Simulation summary

low-density amorphous InGaZnO4 (5.24 g/cm³), O atom (bonded to 2 In and 1 Ga; 3.02 Å from the defect) at an O vacancy holding two H (charge +2; as one H on metal and a hydroxyl; the missing O was bonded to 2 In and 2 Zn; nearest metals Zn at 1.9 Å, Zn at 2.0 Å, In at 2.3 Å, In at 2.7 Å and Ga at 3.5 Å) by LAK on r2SCAN geometries (remark: such values missed their lab check; a learned potential made the glass) → ¹⁷O quadrupolar coupling constant C_Q 4.48 MHz